Computed values

PBEsol+SOC gives TiNi2 (space group Fd-3m) a density of states within about 0.4 eV of the Fermi energy of 1.367 states/eV per atom.